{"compound": "CoTi₃S₆", "space_group": "#148", "method": "r²SCAN", "remark": "the magnetic order is undecided", "net moment [μB per atom]": 0.00, "measured": "CoTi3S6 (phase not stated): saturation moment per atom = 0.05 μB (saturation moment, per intercalated metal atom)"}
{"compound": "Ba₃HfNb₄O₁₅", "space_group": "#100", "method": "r2SCANh", "calculated least direct gap [eV]": 3.52, "calculated band gap with spin-orbit coupling [eV]": 3.50, "density [g/cm³]": 6.18, "energy above competing phases [meV/atom]": 25}
{"compound": "Fe₃Co₇", "space_group": "#12", "method": "r²SCAN", "largest atomic moment [μB]": 3.01, "magnetisation [T]": 2.28, "size of the spin polarisation at Fermi level [%]": 62, "lead of parallel spins over the best other order [meV per magnetic atom]": 161, "measured": "Fe3Co7 (Im-3m): saturation magnetisation = 1.933 T (298 K)"}
{"compound": "HfAs", "space_group": "#225", "system": "spin-orbit: if heavy", "method": "the Boltzmann equation for a metal (on r2SCAN's electron-phonon coupling, with PBEsol's spin-orbit correction)", "phonon-limited resistivity at 300 K in r2SCAN, with any correction for spin-orbit coupling [μΩ cm]": 46.77, "phonon-limited resistivity at 300 K along the best direction in r2SCAN, with any correction for spin-orbit coupling [μΩ cm]": 46.77, "ratio of the highest to the lowest resistivity by direction in r2SCAN, with any correction for spin-orbit coupling": 1.00, "mean free path of electrons at 300 K in r2SCAN, with any correction for spin-orbit coupling [nm]": 2.2, "Drude lifetime of the electrons at 300 K in r2SCAN, with any correction for spin-orbit coupling [fs]": 2.4, "resistivity at 300 K of a square wire 8 nm wide in r2SCAN, with any correction for spin-orbit coupling [μΩ cm]": 54.2}
{"compound": "ScMo₂", "space_group": "#227", "method": "r²SCAN", "spread of the superconducting gap over the Fermi surface in r2SCAN [%]": 54, "coherence length without defects in r2SCAN [nm]": 152, "London penetration depth without defects in r2SCAN [nm]": 44, "product of λ and the phonons' mean square energy in r2SCAN [meV²]": 202, "logarithmic mean energy of the phonons that couple in r2SCAN [meV]": 15.5}
{"compound": "YRh₃P", "space_group": "#107", "method": "r²SCAN", "volume [Å³ per atom]": 16.3}
{"compound": "Li₂LaNb₂O₇", "space_group": "#139", "method": "r²SCAN", "spin polarisation of the current, negative for the minority spin [%]": 0.00, "lowest plasma frequency of any direction [eV]": 0.10, "highest plasma frequency of any direction [eV]": 3.25, "resistivity times mean free path [10⁻¹⁶ Ω m²]": 39.4, "resistivity times mean free path, along the best axis [10⁻¹⁶ Ω m²]": 26.3, "root-mean-square Fermi velocity [10⁵ m/s]": 5.67}
{"compound": "TiSiO₄", "space_group": "#65", "method": "HSE", "lattice thermal conductivity along a at 300 K by the Boltzmann equation in HSE06 [W/(m K)]": 23.05, "lattice thermal conductivity along b at 300 K by the Boltzmann equation in HSE06 [W/(m K)]": 19.44, "lattice thermal conductivity along c at 300 K by the Boltzmann equation in HSE06 [W/(m K)]": 35.65, "free path beyond which half of the heat is carried at 300 K by the Boltzmann equation in HSE06 [nm]": 31.8, "mean lattice thermal conductivity with one isotope of each element at 300 K by the Boltzmann equation in HSE06 [W/(m K)]": 26.27, "share of the heat-carrying phonons' scattering that is by four-phonon collisions at 300 K by the Boltzmann equation in HSE06 [%]": 6.0}